Simulation summary

HSE06 hybrid DFT run on Ba2InPO6 (Fm-3m) finished: lowest zone-centre optic mode frequency (negative when imaginary) = 142.5 cm⁻¹
PET-OMat-S (machine-learned potential) run on LaRu2GeP (I4mm) finished: volume per atom = 18.1 Å^3/atom